| formula | space group | functional | remark | result | observed |
|---|---|---|---|---|---|
| Al on H on Si(110) | - | LDA | - | Schottky barrier height for electrons 0.441 eV; base-10 logarithm of the density of mid-gap states 14.17 per eV and cm²; interfacial separation energy 0.376 J/m² | - |
| ZrVP | Pnma | r2SCAN+rVV10 | - | ΔE$_{f}$ -1.24 eV per atom | - |
| BAs, doped with 10^18.8 cm⁻³ Be, grown at 900 °C with anion share 1 | - | HSE (25% exact exchange, 33% in cubic BN) defect energies in mass action | an upper limit | base-10 logarithm of the compensating charge per cubic centimeter 12 | - |
| cubic AcMg$_{3}$ | Fm$\bar{3}$m | GGA-PBE | - | volumetric mass density 4.33 g cm⁻³; E$_{coh}$ per atom 2.10 eV per atom; density of states at the Fermi level 0.58 per eV per atom | - |
| tetragonal HgBeO$_{2}$ | P4$_{2}$/mmc | r2SCAN+rVV10 | - | ΔE$_{f}$ -1.46 eV per atom | - |
| orthorhombic TiPt$_{3}$ | Pmmn | GGA-PBE | - | calculated band gap 0.00 eV | - |
| Ta2Co | I4/mcm | r2SCAN meta-GGA | - | calculated band gap 0.00 eV | band gap = 0 eV (C16, a metal, no gap) |
| tetragonal CsN$_{3}$ (cesium azide) | P4/mmm | r2SCAN+rVV10 | - | magnetic moment 0.00 μB per atom | - |
| orthorhombic IrPd$_{2}$Zn$_{3}$ | Cmmm | BEEF-vdW | - | volumetric mass density 11.48 g cm⁻³; density of states at the Fermi level 0.20 per eV per atom | - |
| tetragonal CsBaRu$_{4}$P$_{4}$ | P4/mmm | GGA-PBE | - | volumetric mass density 6.12 g cm⁻³; ΔE vs. competing phases -9 meV per atom; E$_{coh}$ per atom 5.16 eV per atom; density of states at the Fermi level 0.36 per eV per atom | - |
| rhombohedral Ba$_{3}$(AsO$_{4}$)$_{2}$ (barium arsenate) | R$\bar{3}$m | r2SCAN meta-GGA | - | self-trapped hole (STH) binding energy 0.99 eV; self-trapped hole level depth 2.79 eV | - |
| Li4ZnBeO4 | I-42m | r2SCAN meta-GGA | - | volumetric mass density 3.30 g cm⁻³; ΔE vs. competing phases 200 meV per atom; E$_{coh}$ per atom 4.22 eV per atom | - |